Relaxed structures from a DFT study of the reaction MoO2Cl2* + B* → MoO2Cl* + BCl* on Mo(321) precovered with 16.2 B per nm²

They can include metastable forms and reference structures, such as a clean host or a free molecule. Learned potentials proposed many of the starting structures, and made any amorphous part.

A slab (B18Mo66), relaxed in rev-vdW-DF2 with the first 30 atoms held:
84
Lattice="9.9571 0 0 -1.9914 11.1768 0 0 0 27.5" pbc="T T F"
Mo 0 0 6
Mo 7.966 1.863 6
Mo 5.974 3.726 6
Mo 3.983 5.588 6
Mo 1.991 7.451 6
Mo 0 9.314 6
Mo 2.987 0.532 6.841
Mo 0.996 2.395 6.841
Mo 8.961 4.258 6.841
Mo 6.97 6.121 6.841
Mo 4.978 7.983 6.841
Mo 2.987 9.846 6.841
Mo 5.974 1.065 7.683
Mo 3.983 2.927 7.683
Mo 1.991 4.79 7.683
Mo 0 6.653 7.683
Mo 7.966 8.516 7.683
Mo 5.974 10.379 7.683
Mo 8.961 1.597 8.525
Mo 6.97 3.46 8.525
Mo 4.978 5.322 8.525
Mo 2.987 7.185 8.525
Mo 0.996 9.048 8.525
Mo -0.996 10.911 8.525
Mo 3.983 0.266 9.366
Mo 1.991 2.129 9.366
Mo 0 3.992 9.366
Mo 7.966 5.854 9.366
Mo 5.974 7.717 9.366
Mo 3.983 9.58 9.366
Mo 6.961 0.799 10.202
Mo 5.002 2.642 10.17
Mo 2.992 4.517 10.184
Mo 1.009 6.381 10.191
Mo -0.988 8.264 10.194
Mo 6.976 10.136 10.222
Mo 6.019 5.047 11.012
Mo 4.037 6.921 11.032
Mo -0.005 1.333 11.08
Mo 7.982 3.162 11.083
Mo 2.017 8.779 11.074
Mo -0.007 10.622 11.105
Mo 2.981 1.819 11.827
Mo -0.933 5.583 11.858
Mo 7.018 7.492 11.891
Mo 4.985 9.303 11.914
Mo 2.958 11.16 11.919
Mo 1.032 3.675 12.014
Mo 4.045 4.192 12.652
Mo 2.094 6.066 12.663
Mo 0.071 7.892 12.74
Mo 7.915 0.458 12.778
Mo 5.92 2.366 12.769
Mo 8.023 9.768 12.792
Mo 7.02 4.938 13.464
Mo 8.707 3.029 13.632
Mo 4.968 6.623 13.574
Mo 2.913 8.481 13.617
Mo 0.706 1.201 13.656
Mo 0.843 10.431 13.74
Mo -0.022 5.338 14.246
Mo 3.597 1.66 14.318
Mo 7.846 7.27 14.372
Mo 5.76 9.119 14.365
Mo 3.651 11.017 14.371
B 0.87 3.352 14.459
B 7.181 1.643 14.818
Mo 2.822 4.48 14.825
B 5.316 4.797 14.829
B 3.216 6.644 14.794
B 1.59 6.93 14.843
B -0.551 8.905 14.826
B 7.272 10.828 14.796
B 8.779 1.237 14.891
B 6.49 3.327 14.875
B 1.101 8.582 14.863
B 4.739 3.313 15.145
B -0.993 10.56 15.142
B 7.667 0.021 15.169
B 5.587 1.915 15.174
B -0.002 7.327 15.16
B 1.818 2.31 15.329
B 7.811 9.306 15.254
B 2.034 0.651 15.414
